Computed values

With r2SCAN+rVV10, we obtain for In2CuCa (I4/mcm) a density of 6.15 g/cm³, a cohesive energy of 3.12 eV/atom and a states at Fermi level of 0.479 per eV per atom. With DFT-r2SCAN, we obtain for SrOs2Ge2 (I4/mmm) a density of 10.65 g/cm³, an energy above competing phases of 82 meV/atom, a cohesive energy of 5.42 eV/atom and a states at Fermi level of 0.52 per eV per atom. With DFT-r2SCAN, we obtain for Zr2N (P4_2/mnm) a density of 6.75 g/cm³, an energy above competing phases of -35 meV/atom and a states at Fermi level of 0.43 per eV per atom. Calculations on Li2Si7O15 (Aem2) with r2SCAN+rVV10 yield a density of 2.36 g/cm³, an energy above competing phases of 23 meV/atom and a cohesive energy of 6.28 eV/atom. Calculations on AgCsO (Cmcm) with r2SCAN+rVV10 yield a density of 4.91 g/cm³, an energy above competing phases of 49 meV/atom and a cohesive energy of 3.10 eV/atom. Experiment gives AgCsO (KAgO type, I-4) a density of 5.26 g/cm³ (X-ray density). Calculations on SnCd6Sc2C (R3m) with DFT-r2SCAN yield a density of 7.10 g/cm³, an energy above competing phases of 83 meV/atom, a cohesive energy of 2.77 eV/atom and a states at Fermi level of 0.42 per eV per atom. Calculations on alpha-quartz BeF2 (P3121) with DFT-r2SCAN yield a density of 2.40 g/cm³, an energy above competing phases of -2039 meV/atom and a cohesive energy of 5.36 eV/atom. When BeF2 (amorphous) is measured, the density is 1.986 g/cm³ (298 K). When BeF2 (cristobalite) is measured, the cohesive energy is 4.94 eV per atom. Calculations on VRhSe4 (P-42m) with DFT-PBEsol yield a density of 5.12 g/cm³ and a states at Fermi level of 0.68 per eV per atom.